Simulation summary

* WMoS4 (P-6m2, no. 187): GFN1-xTB (tight binding) (remark: doubtful: it relaxed to a cell whose proportions differ from the given one's by over 8%) volume per atom 17.3 Å³/atom
* InGaSSe, sheet: r2SCAN+D3(BJ) (remark: doubtful: it includes the strain energy of another functional's geometry) E_f -0.67 eV per atom
* NaLiMgGeO4 (C2/m, no. 12), superlattice with a 2 + 2 repeat: mBJ calculated band gap 5.37 eV
* HfScN2 (P4/nmm, no. 129), superlattice with a 2 + 2 repeat: SevenNet-l3i5 (machine-learned potential) arithmetic mean of the Voigt and Reuss shear moduli 125.1 GPa, polycrystalline Young's modulus (Hill) 318.0 GPa, isotropic Poisson ratio (VRH) 0.271, polycrystalline longitudinal sound velocity 6.640 km/s, transverse wave speed cT in a polycrystalline solid 3.722 km/s, Debye temperature derived from elastic moduli 545.4 K